In the lab, FeO (Fm-3m) shows a cohesive energy of 933 kJ/mol (internal energy at 298 K, from thermochemical data). In the lab, FeO (wüstite, Fm-3m) shows a density of 5.9 g/cm³. According to r2SCAN+rVV10, tetragonal iron(II) oxide [I-4m2] has a density of 5.20 g/cm³ and a cohesive energy of 5.11 eV/atom. At the r2SCAN meta-GGA level, tetragonal K9Mn2As2F7 [I4/mmm] shows a density of 2.89 g/cm³, an energy above competing phases of 51 meV/atom, a cohesive energy of 3.51 eV/atom and a states at Fermi level of 0.02 per eV per atom. According to DFT (PBEsol), B2 LaHg has a density of 9.97 g/cm³ and a states at Fermi level of 1.25 per eV per atom. At the HSEsol level, tetragonal Rb2Hg2Te3 [I4/mmm] (no spin) shows a density of 6.41 g/cm³. At the r2SCAN meta-GGA level, orthorhombic Sc3CoC4 [Immm] shows a density of 4.55 g/cm³, an energy above competing phases of -50 meV/atom and a cohesive energy of 6.44 eV/atom. According to r2SCAN meta-GGA, monoclinic Na2BaCu2As2 [Pm] has a density of 4.15 g/cm³, an energy above competing phases of 97 meV/atom and a cohesive energy of 3.09 eV/atom. According to r2SCAN meta-GGA, triclinic Li2Sr6Cr2ON8 [P-1] has a density of 4.48 g/cm³, an energy above competing phases of -9 meV/atom and a cohesive energy of 4.51 eV/atom. As measured, HoFeO3 (Pnma) has a density of 7.956 g/cm³ (single crystal, X-ray density, X-ray diffraction). According to r2SCAN+U, orthorhombic holmium orthoferrite has a density of 8.01 g/cm³ and an energy above competing phases of -20 meV/atom.